When an O atom (in C2H4O2; bonded to H and C; donating an H bond to O) of reacted acetic acid (turned into C3H7O2 (with CH3 from the slab, on Si)) on amorphous SiO2 with 2.1 OSiMe3 and 2.1 OH per nm² (adsorption density 0.69 nm⁻²) is calculated with HSE06 ΔSCF on r2SCAN+rVV10 geometries (remark: its lab check passed, but had no case like this; one small patch, and a learned potential made the glass; the surface is metastable, as it has a lower form; other products may be lower), the O 1s core-electron binding energy (CEBE) from the adsorbate-free substrate's vacuum level on a scale anchored to one measured line is 537.26 eV and the XPS chemical shift of O 1s from the substrate component is -0.28 eV.
When a surface O atom (bonded to 2 Al, and to W of the adsorbate; 0.6 Å above the adsorbate-free surface's top heavy atom) beside intact adsorbed WF6 on clean (0001)-oriented α-Al2O3 surface (adsorption density 0.73 nm⁻²) is calculated with PBEsol ΔSCF on r2SCAN+rVV10 geometries (remark: its lab check passed, but had no case like this; partly dissociated, with a bond stretched by over 18%; at best metastable, as a reacted form is lower; a bond of the surface opens; less sure, as electrons probably drifted into a level that the hole pulls down), the O 1s core-electron binding energy (CEBE) from the adsorbate-free substrate's vacuum level on a scale anchored to one measured line is 537.23 eV and the XPS chemical shift of O 1s from the substrate component is 1.77 eV.
When a surface O atom (bonded to H and 3 Hf; 1.1 Å below the adsorbate-free surface's top heavy atom) beside intact adsorbed acetylacetone (enol) on OH-terminated m-HfO2(-111) (terminal OH: 2.3 nm⁻², bridging OH: 2.3 nm⁻²) (adsorption density 0.76 nm⁻²) is calculated with PBEsol ΔSCF on r2SCAN+rVV10 geometries (remark: its lab check passed, but had no case like this; at best metastable, as a reacted form is lower; a bond of the surface opens), the O 1s core-electron binding energy (CEBE) from the adsorbate-free substrate's vacuum level on a scale anchored to one measured line is 537.34 eV and the XPS chemical shift of O 1s from the substrate component is 2.00 eV.